compound  functional  remark  result
Mg₂Er/AlN(0001̄) metal-semiconductor junction  r²SCAN with HSE06 band edges  this method failed its lab check; 4f levels left out  electron barrier 1.89 eV; hole barrier 3.72 eV
hexagonal La(0001) deposited on hexagonal InGaO₃(0001)  r²SCAN+rVV10  -  shortest distance across 2.27 Å; interface dipole -0.88 eV
crystalline IrNb on amorphous HfO2  r²SCAN with HSE06 band edges  a learned potential made the glass; doubtful  hole barrier 3.819 eV
a-Sm₀.₇Si₀.₃O₁.₆₅/4H-SiC stack  r2SCAN meta-GGA  a learned potential made the glass  insulator density 5.885 g/cm³; insulator's optical permittivity 3.447